Experimentally, Ta2N (phase not stated) has a formation enthalpy of -270.9 kJ/mol (298 K).
Task: estimate the PBEsol result for Ta2N [R-3m, no. 166].
Answer: formation enthalpy -0.86 eV/atom

Q: What does PBE+D3(BJ) give for a two-dimensional (2D) nanosheet of MnBi2Te4 (two stacked monolayers, same orientation, tellurium above deeper-lying tellurium)?
A: The net magnetic moment μ is 0.71 μB per atom.

Q: What does PBEsol give for InGaNAs [Pm] (1 + 1 superlattice)?
A: The density is 6.033 g/cm3, the mean nearest-neighbor separation is 2.157 Å, the lattice constant a is 6.320 Å, the lattice parameter b is 3.670 Å, the unit cell dimension c is 6.490 Å and the β angle of the conventional unit cell is 90.30 degrees.

Task: estimate the PBE result for CeCuZnP2 [P3m1, no. 156].
Answer: net magnetic moment μ 0.19 μB per atom